According to WC, CaBaF<sub>4</sub> (P4/mmm, tetragonal) has an electron effective mass m* of 0.62 m0.

At the SevenNet-0 (machine-learned potential) level, MgH<sub>4</sub>As<sub>2</sub>O<sub>8</sub> (P-1, triclinic) shows a lowest optical-branch frequency at the BZ center (negative for an imaginary mode) of -432.4 cm-1.

According to DFT (PBE), MgZn3O4 (I-42m) (-1.5% biaxial strain in the (100) plane) (remark: without LO-TO splitting) has a highest optical phonon frequency at Γ of 522 cm-1.

According to PET-OMat-S (machine-learned potential), PbSi3Ge4 (P3m1) has a G<sub>VRH</sub> of 29.30 GPa, a Hill-averaged Young's modulus of 74.96 GPa, a single-crystal elastic constant C11 of 95.90 GPa, a single-crystal elastic constant C12 of 30.43 GPa, a single-crystal elastic constant C13 of 40.71 GPa and a single-crystal elastic constant C33 of 93.96 GPa.

At the DFT (PBE) level, Al<sub>2</sub>PAs (R-3m, rhombohedral) shows a near-Fermi-level density of states (DOS, window half-width ≈ 0.2 eV) of 0.327 states/eV per atom and an average electron speed at the Fermi level of 7.067 10⁵ m/s.

According to PBE+U, ZnCo<sub>2</sub>Cs<sub>2</sub>O<sub>4</sub> (C2/c, monoclinic) has a calculated gap between occupied and unoccupied bands at the sampled k-points (may overestimate the band gap, reported as 0 below 0.1 eV) of 1.69 eV.

At the r2SCAN+D3(BJ)-ATM level, SnTi<sub>2</sub>Ba<sub>3</sub>O<sub>9</sub> (Cmmm, orthorhombic) (-2.4% [100] uniaxial strain) shows a strain energy per atom of 7.103 meV per atom and an applied uniaxial stress (σ > 0 for tension) of -7.311 GPa.

At the PBE+D3(BJ) level, Ga<sub>3</sub>In<sub>5</sub>Se<sub>6</sub>S<sub>2</sub> (P3m1, trigonal) (+0.8% [0001] uniaxial strain) shows an a-axis lattice constant of 3.887 Å, a unit-cell edge length c of 32.95 Å, a volumetric mass density of 5.088 g/cc, a nearest-neighbor distance averaged over all atoms of 2.555 Å, a shortest Ga–neighbor distance in the first coordination shell of 2.453 Å and a first-shell Ga bond distance (max.) of 2.626 Å.

According to MACE-MPA-0 (machine-learned potential), VNb (Cmmm, orthorhombic) ([100]–[001] shear strain: +0.75%) has a lowest optical-branch frequency at the BZ center (negative for an imaginary mode) of 166.0 cm-1.

According to DFT (PBEsol), Ga<sub>2</sub>InAs<sub>3</sub> (P6<sub>3</sub>mc, hexagonal) has a calculated energy band gap of 0.00 eV.

According to revPBE, an isolated sheet of Pb<sub>5</sub>CdO<sub>6</sub> (uniaxial strain ε<sub>yy</sub> = -0.5%, y in-plane and ⊥ shortest lattice vector) has an electron affinity (EA) of 1.81 eV.

At the PW91 level, Al<sub>5</sub>GaP<sub>2</sub>Sb<sub>4</sub> (Cm, monoclinic) (+4.5% [010] uniaxial strain) shows a calculated energy band gap of 0.34 eV.

At the DFT (PBEsol) level, an isolated sheet of WTeO<sub>6</sub> shows a DOS at the Fermi level of 0.165 states/eV per atom.

According to PBE+D3(BJ), Ge<sub>4</sub>S<sub>5</sub>Se<sub>3</sub> (P3m1, trigonal) has a cell volume per atom of 20.3 Å3/atom.

At the r2SCAN meta-GGA level, LuLaO<sub>3</sub> (R-3c, rhombohedral) shows a calculated smallest valence-to-conduction band gap at the same k-point of 4.353 eV. As measured, LuLaO3 (perovskite, Pnma) has an optical gap of 5.6 eV.

According to DFT (PBE), Pd<sub>5</sub>Ba (P6/mmm, hexagonal) has a near-Fermi-level density of states (DOS, window half-width ≈ 0.2 eV) of 0.992 states/eV per atom.